DFT results

crystal, case, theory, remark, thermodynamic threshold energy at 0 K [eV]
gas-phase EI fragmentation pathway HfHF + e⁻ → HfH + F⁺ + 2e⁻, -, ωB97M-V//ωB97X-D3(BJ), not checked against measurements; spin-contaminated, 24.18
gas-phase dissociative electron capture by [ZnCl2(thf)] producing Cl⁻ and neutral [ZnCl(thf)], thf: tetrahydrofuran, r2SCAN-D4//ωB97X-D3(BJ), not checked against measurements, 1.03
the gas-phase ion-pair formation e⁻ + Rh(NMe2) → Rh⁺ + NMe2⁻ + e⁻, -, PBE0-D3(BJ)//ωB97X-D3(BJ), not checked against measurements; an atom's spin-orbit lowering may be too small, 9.25
gas-phase electron-impact dissociative ionization e + MoCl2(CO) → MoCl2⁺ + CO + 2e, -, r2SCAN-D4//ωB97X-D3(BJ), not checked against measurements; a ground state's spin is unsure, 9.83
gas-phase dissociative electron attachment e⁻ + HfCl3(OtBu) → HfCl2(OtBu)⁻ + Cl, -, ωB97M-V//ωB97X-D3(BJ), not checked against measurements, 4.39
gas-phase DEA reaction CHF2CHF2 + e⁻ → CHF2CHF + F⁻, "parent molecule: 1,1,2,2-tetrafluoroethane", ωB97M-V//ωB97X-D3(BJ), not checked against measurements, 1.76
gas-phase ion-pair formation e⁻ + Mo(EtCp)(CO)(NO) → Mo(CO)(NO)⁺ + EtCp⁻ + e⁻, -, r2SCAN-D4//ωB97X-D3(BJ), not checked against measurements; the double hybrid and the other functionals disagree, 10.05
gas-phase dissociative electron attachment e⁻ + SiH2(NHMe2) → SiH(NHMe2)⁻ (as loosely held pieces) + H, -, B2GP-PLYP-D3(BJ)//ωB97X-D3(BJ), not checked against measurements, 3.13
gas-phase DEA reaction TiI2 + e⁻ → TiI + I⁻, -, CCSD(T)//ωB97X-D3(BJ), not checked against measurements, 0.77
OH⁻ formation from VO2(OH) by gas-phase DEA with loss of neutral VO2, -, ωB97M-V//ωB97X-D3(BJ), "not checked against measurements; unsure, as CCSD(T) disagrees", 2.76
Cl atom elimination from HfCl3(OH) upon gas-phase electron capture to leave the HfCl2(OH)⁻ anion, -, B2GP-PLYP-D3(BJ)//ωB97X-D3(BJ), not checked against measurements, 4.23
gas-phase dissociative electron attachment e⁻ + Al(nPr)Cl2 → AlCl2⁻ + nPr, -, ωB97M-V//ωB97X-D3(BJ), not checked against measurements, 1.03
gas-phase dissociative electron attachment e⁻ + MoCpH → MoH + Cp⁻, -, CCSD(T)//ωB97X-D3(BJ), not checked against measurements; some of this molecule's thresholds have a large triples correction; a ground state's spin is unsure, 1.43
gas-phase DEA reaction NiBr(NH2) + e⁻ → Ni(NH2) + Br⁻, -, B2GP-PLYP-D3(BJ)//ωB97X-D3(BJ), not checked against measurements; spin-contaminated; an electronic state is unsure, 0.86
ion-pair dissociation of gaseous SrS into Sr⁺ and S⁻ by electron impact, -, r2SCAN-D4//ωB97X-D3(BJ), not checked against measurements, 7.31
the gas-phase ion-pair formation e⁻ + Mo(C2H4) → Mo⁻ + C2H4⁺ + e⁻, -, r2SCAN-D4//ωB97X-D3(BJ), not checked against measurements, 10.73
gas-phase dissociative ionization e⁻ + RuMeF2 → RuF2⁺ + CH3 + 2 e⁻, -, CCSD(T)//ωB97X-D3(BJ), not checked against measurements, 12.48
gas-phase dissociative ionization e⁻ + AlMe2(NiPr2) → AlMe2⁺ + NiPr2 + 2 e⁻, -, PBE0-D3(BJ)//ωB97X-D3(BJ), not checked against measurements, 9.96
gas-phase ion-pair formation e⁻ + GaBr3(PMe3) → GaBr3⁻ + PMe3⁺ + e⁻, -, r2SCAN-D4//ωB97X-D3(BJ), not checked against measurements, 6.97
gas-phase EI fragmentation pathway CH3CF3 + e⁻ → CF3CH2 + H⁺ + 2e⁻, "parent molecule: 1,1,1-trifluoroethane", PBE0-D3(BJ)//ωB97X-D3(BJ), -, 17.98
gas-phase EI fragmentation pathway ScCl3(C2H4) + e⁻ → ScCl2(C2H4) + Cl⁺ + 2e⁻, -, CCSD(T)//ωB97X-D3(BJ), not checked against measurements, 17.59
gas-phase dissociative electron attachment e⁻ + TiCl(OMe) → TiCl⁻ + OCH3, -, PBE0-D3(BJ)//ωB97X-D3(BJ), not checked against measurements, 3.65
gas-phase dissociative ionization e⁻ + SiMeI2 → SiI2⁺ + CH3 + 2 e⁻, -, B2GP-PLYP-D3(BJ)//ωB97X-D3(BJ), not checked against measurements, 10.70
the gas-phase dissociative electron attachment e⁻ + BCl2(acac) → BCl2 + acac⁻, acac: acetylacetonato, ωB97M-V//ωB97X-D3(BJ), not checked against measurements, 3.12